| Formula | Symmetry | Case | Functional | Remark | Result |
|---|---|---|---|---|---|
| half-Heusler ZrPdSn | - | -0.75% biaxial strain in the (111) plane | GGA-PBE | without LO-TO splitting | highest optical phonon frequency at Γ 194 cm⁻¹ |
| Sr4AuInN2 | Amm2, #38 | - | GGA-PBEsol | - | enthalpy of formation -0.6 eV atom⁻¹ |
| SnSSe | - | sheet, -1% biaxial strain in its plane | GGA-PBEsol | doubtful | electron affinity χ 5.3 eV |
| sodium bismuth sulfide | Cmmm, #65 | - | GGA-PBE | - | energy per atom referenced to the Fdd2 atomic arrangement -11.98 meV per atom |
| In3Cu5O4 | Pm | at 3 GPa | GGA-PBE | - | atomic volume 15 A^3/atom |
| Ni4GeSi3 | R3, #146 | - | GGA-PBE | doubtful: it includes the strain energy of another functional's geometry | enthalpy of formation -0.3 eV atom⁻¹ |
| Ba3BPO3 | P63/mmc | +1% biaxial strain in the (0001) plane | GGA-PBEsol | - | static dielectric constant κ 17 |
| CdZnGa4O8 | F-43m, #216 | on the lattice of CdZnIn4O8 | GGA-PBE | doubtful | orientationally averaged effective hole mass (harmonic average) 1.971 m_0 |